| Crystal | Space group | Theory | Calculated band gap [eV] |
|---|---|---|---|
| Sc3SeI4Cl3 | P3m1, No. 156 | HSE06 hybrid DFT | 2.71 |
| Ba2CdBi2 | Cmc2_1, No. 36 | r²SCAN+rVV10 | 0.33 |